formula  symmetry  system  theory  remark  result
Ca3PI3  Pm-3m  -  rSCAN  -  direction-averaged hole mass m_h (harmonic mean) 0.434 m_e
Zn5S3Se2  R3m, no. 160  shear strain of +4.5% between the [11-20] and [1-100] directions  DFT (PBEsol)  -  direction-averaged hole mass m_h (harmonic mean) 0.341 m_e; strain energy 4.034 meV/atom; shear stress τ 1.394 GPa
HfGe2SiO8  P3  -  DFT (PBE)  doubtful  direction-averaged hole mass m_h (harmonic mean) 2.734 m_e
LuGa2AlO6  R3  -  DFT (PBEsol)  -  direction-averaged hole mass m_h (harmonic mean) 1.984 m_e
Ti2CaSrO6  I-42m, no. 121  -  DFT (r2SCAN)  doubtful  direction-averaged hole mass m_h (harmonic mean) 1.806 m_e
Ga3AlP4  P-43m, no. 215  (001) biaxial strain, ε = -2.4%  DFT (PBE)  -  direction-averaged hole mass m_h (harmonic mean) 0.244 m_e; strain energy 10.48 meV/atom; average in-plane normal stress (+ tensile, − compressive) -3.356 GPa
Ga6PAs5  Cm, no. 8  -  r²SCAN+D3(BJ)  -  direction-averaged hole mass m_h (harmonic mean) 0.117 m_e
TlO4Cl  F-43m, no. 216  (110) biaxial strain, ε = +1.5%  revPBE  doubtful  direction-averaged hole mass m_h (harmonic mean) 3.550 m_e
HfZrO4  P2_1, no. 4  lattice fixed to that of ZrTiO4  DFT (PBEsol)  doubtful  direction-averaged hole mass m_h (harmonic mean) 1.760 m_e
Ta2ZrMgO8  Cm, no. 8  biaxially strained by +3% in the (001) plane, cell otherwise fixed  DFT (PBE)  doubtful  direction-averaged hole mass m_h (harmonic mean) 1.401 m_e; strain energy 22.00 meV/atom
Sn3GeO4  C2/m, no. 12  -  GLLB-SC  -  direction-averaged hole mass m_h (harmonic mean) 1.252 m_e
Zr3SiO8  P4/mmm, no. 123  -  DFT (PBE)  -  direction-averaged hole mass m_h (harmonic mean) 1.076 m_e
SrPbF4  P4/nmm  -  rev-vdW-DF2  doubtful  direction-averaged hole mass m_h (harmonic mean) 3.107 m_e
Al3Ga2P2As3  R3m, no. 160  +1% [1-100] uniaxial strain  DFT (PBEsol)  -  direction-averaged hole mass m_h (harmonic mean) 0.218 m_e; strain energy 0.747 meV/atom; longitudinal stress in uniaxial tension (+) or compression (−) 1.153 GPa
PbSnSSe  Pm, no. 6  -0.75% [010] uniaxial strain  TPSS  doubtful: the k-points may have missed a band edge, or a crossing of bands  direction-averaged hole mass m_h (harmonic mean) 0.375 m_e
β-Li3AsO4  -  +2.4% strain along the [001] axis, no transverse cell relaxation  optB88-vdW  -  direction-averaged hole mass m_h (harmonic mean) 3.011 m_e